{"compound": "triclinic Fe₉Ga₂O₁₂", "space_group": "P-1", "method": "derived from displacements and Berry phases for the dielectric response (r2SCAN+U)", "lowest polar phonon frequency [cm^-1]": 128}
{"compound": "orthorhombic Sr₃Fe₂O₅", "space_group": "Immm", "method": "derived from displacements and Berry phases for the dielectric response (r2SCAN+U)", "lowest polar phonon frequency [cm^-1]": 117}
{"compound": "SrFeSbO5", "space_group": "C2/c", "method": "derived from displacements and Berry phases for the dielectric response (r2SCAN)", "lowest polar phonon frequency [cm^-1]": 68}
{"compound": "monoclinic CuNiV₄O₁₂", "space_group": "C2", "method": "derived from displacements and Berry phases for the dielectric response (r2SCAN+U)", "lowest polar phonon frequency [cm^-1]": 122}